DFT results

formula & system & functional & remark & anisotropic ¹⁸⁷Re hyperfine constant b (A∥ = a + 2b) [MHz] \\
\hline
m-hafnium(IV) oxide & Re dopant on a Hf site, charge +2, spin 1/2, about C1 symmetry, nucleus: Re with 7 O at 1.86 to 2.20 Å, part of the defect and with the most spin & PBEsol on HSE06 geometries & transition-metal guests' couplings missed their lab check; the orbital term is left out, and may be large & 226 \\